DFT results

formula & symmetry & system & theory & remark & full width at half maximum of the emission band at 0 K for hole capture at charge +2 [eV] \\
\hline
monoclinic HfO2 & P21/c & interstitial Hf, net spin 1 μB at charge +3 and 0 μB at charge +2 & DD-r2SCAN & the host also self-traps holes; such values missed their lab check & 0.45 \\